## bare α-Al2O3(0001), reaction Al* + Ga(CH3)3(g) → [1 Ga in Al's place]* + Al(CH3)3(g) at a top Al atom (originally bonded to 3 O), 1.37 nm² cell
ωB97M-V//r²SCAN+rVV10 results
remark: not checked against measurements
reaction energy ΔE of the surface conversion: 2.31 eV

## clean wurtzite ZnO(10-10) surface, reaction Zn* + BF3(g) → [1 B in Zn's place, with 1 F adsorbed]* + ZnF2(g) at a top Zn atom (originally bonded to 3 O), 1.34 nm² cell
rev-vdW-DF2//r²SCAN+rVV10 results
remark: not checked against measurements
reaction energy ΔE of the surface conversion: 0.47 eV

## clean TiO2(110) (rutile), reaction Ti* + 2 BBr3(g) → [2 B in Ti's place, with 2 Br adsorbed]* + TiBr4(g) at a top Ti atom (originally bonded to 5 O), 1.15 nm² cell
r²SCAN+rVV10 results
remark: not checked against measurements; sensitive to the slab's thickness
reaction energy ΔE of the surface conversion: -3.85 eV

## clean MgO(100) surface, reaction Mg* + MoF6(g) → [1 Mo in Mg's place, with 4 F adsorbed]* + MgF2(g) at a top Mg atom (originally bonded to 5 O), 1.41 nm² cell
ωB97M-V//r²SCAN+rVV10 results
remark: not checked against measurements
reaction energy ΔE of the surface conversion: -2.34 eV

## bare bixbyite-type In2O3(111), reaction In* + Al(CH3)3(g) → [1 Al in In's place]* + In(CH3)3(g) at a top In atom (originally bonded to 5 O), 1.78 nm² cell
HSE06-D3(BJ)//r²SCAN+rVV10 results
remark: not checked against measurements
reaction energy ΔE of the surface conversion: -1.54 eV

## clean Cu2O(111) surface, reaction Cu* + TiF4(g) → [1 Ti in Cu's place, with 3 F adsorbed]* + CuF(g) at a top Cu atom (originally bonded to 1 O), 1.24 nm² cell
rev-vdW-DF2//r²SCAN+rVV10 results
remark: not checked against measurements; a state may be metastable; its electronic state is in doubt; the new atom lies far from the old one's site
reaction energy ΔE of the surface conversion: 1.76 eV

## clean CaO(100) surface, reaction Ca* + Al(CH3)3(g) → [1 Al in Ca's place, with 1 CH3 adsorbed]* + Ca(CH3)2(g) at a top Ca atom (originally bonded to 5 O), 1.37 nm² cell
rev-vdW-DF2//r²SCAN+rVV10 results
remark: not checked against measurements
reaction energy ΔE of the surface conversion: 2.71 eV

## clean Cr2O3(01-12) surface, reaction Cr* + AlCl3(g) → [1 Al in Cr's place]* + CrCl3(g) at a top Cr atom (originally bonded to 5 O), 1.32 nm² cell
HSE06-D3(BJ)//r²SCAN+rVV10 results
remark: not checked against measurements
reaction energy ΔE of the surface conversion: 0.14 eV

## bare amorphous HfO2, reaction Hf* + SiCl4(g) → [1 Si in Hf's place]* + HfCl4(g) at a top Hf atom (originally bonded to 5 O), 1.19 nm² cell
r²SCAN+rVV10 results
remark: not checked against measurements; one patch of a glass that a learned potential made
reaction energy ΔE of the surface conversion: -0.12 eV

## pristine β-Ga2O3(010), reaction Ga* + TiF4(g) → [1 Ti in Ga's place, with 1 F adsorbed]* + GaF3(g) at a top Ga atom (originally bonded to 3 O), 1.37 nm² cell
HSE06-D3(BJ)//r²SCAN+rVV10 results
remark: not checked against measurements; the surface is metastable, as it has a lower form
reaction energy ΔE of the surface conversion: -0.07 eV

## bare bixbyite-type Y2O3(111), reaction Y* + ZrCl4(g) → [1 Zr in Y's place, with 1 Cl adsorbed]* + YCl3(g) at a top Y atom (originally bonded to 5 O), 1.94 nm² cell
HSE06-D3(BJ)//r²SCAN+rVV10 results
remark: not checked against measurements
reaction energy ΔE of the surface conversion: -2.02 eV

## clean SnO2(110) (rutile), reaction Sn* + WCl6(g) → [1 W in Sn's place, with 2 Cl adsorbed]* + SnCl4(g) at a top Sn atom (originally bonded to 5 O), 1.29 nm² cell
HSE06-D3(BJ)//r²SCAN+rVV10 results
remark: not checked against measurements; sensitive to the slab's thickness
reaction energy ΔE of the surface conversion: -3.51 eV

## clean NiO(100) surface, reaction Ni* + BF3(g) → [1 B in Ni's place, with 1 F adsorbed]* + NiF2(g) at a top Ni atom (originally bonded to 5 O), 1.38 nm² cell
ωB97M-V//r²SCAN+rVV10 results
remark: not checked against measurements
reaction energy ΔE of the surface conversion: 3.20 eV

## bare monoclinic ZrO2(-111), reaction Zr* + SiF4(g) → [1 Si in Zr's place]* + ZrF4(g) at a top Zr atom (originally bonded to 6 O), 1.33 nm² cell
rev-vdW-DF2//r²SCAN+rVV10 results
remark: not checked against measurements
reaction energy ΔE of the surface conversion: 1.96 eV